Calculated properties

formula  space group  theory  D(E) averaged from about 0.4 eV below to about 0.4 eV above EF [states/eV per atom]
Ta₆CN₅  Amm2, orthorhombic  DFT-r2SCAN  0.126